DFT results

| Formula | Symmetry | Case | Method | DOS near EF (about ±0.2 eV) [states/eV per atom] |
|---|---|---|---|---|
| intermetallic Na6ZnGa2 | #12 | on the lattice of Na6ZnSn2 | DFT-PBEsol | 0.538 |